Compound	Space group	System	Theory	Result
Mg₄Bi₂O	I4/mmm	-	TPSSh	theoretical electronic band gap 0.3 eV
Ba₃Ag₂Sb₄	C2/m	applied [001]–[010] shear of +4.5%	hybrid DFT (HSE06)	strain energy per atom 2.892 meV/atom; shear stress component 0.612 GPa
LaZrN₂	R3̄m	ε_biax = +0.75% in the (0001) plane	PET-MAD-S 1.6 (machine-learned potential)	cell volume per atom 15 Å^3/atom
Li₄ZrS₄	I4̄2m	-	DFT (r2SCAN)	CBM effective mass 0.77 m0